DFT results

[transition-state theory on optB88-vdW//r2SCAN+rVV10] dried non-crystalline SiO2 featuring exposed, strained Si sites and free OH groups at an areal density of 1.4 nm⁻², reaction Si2H6 → SiH2(SiH3)* + H* (opening one of the surface's Si-O bonds), supercell area 1.45 nm², p_gas = 10 Pa (remark: r2SCAN+rVV10 missed its lab check on sticking probabilities; a lower, reacted state exists; one patch of a glass that a learned potential made; the product can fall back, so it assumes a further step that takes 1 s; the slab has a lower form): log10 of the net rate per site in s⁻¹ at 150 °C, for this reaction in the absence of competing ones = 0.7, log10 of the net rate per site in s⁻¹ at 250 °C, for this reaction in the absence of competing ones = 0.5, log10 of the net rate per site in s⁻¹ at 350 °C, for this reaction in the absence of competing ones = 0.0, log10 of the net rate per site in s⁻¹ at 450 °C, for this reaction in the absence of competing ones = -1.5
[transition-state theory on r2SCAN+rVV10] amorphous Si3N4 with 4.3×10¹⁴ cm⁻² NH2 and 4.3×10¹⁴ cm⁻² NH, reaction WF6 → WF5* + F* at a full inhibitor layer of acetic acid (bound by AcOH + NH2* → C2H3O2* + NH3; 4.3 per nm²), less one molecule per cell,, supercell area 1.16 nm², p_gas = 10 Pa (remark: not checked against measurements; its edge-sharing tetrahedra may be unusually reactive; one patch of a glass that a learned potential made; the product can fall back, so it assumes a further step that takes 1 s; the slab has a lower form; with estimated vibrations): log10 of the net rate per site in s⁻¹ at 250 °C, for this reaction in the absence of competing ones = -2.0, log10 of the net rate per site in s⁻¹ at 400 °C, for this reaction in the absence of competing ones = -4.3, log10 of the net rate per site in s⁻¹ at 550 °C, for this reaction in the absence of competing ones = -5.7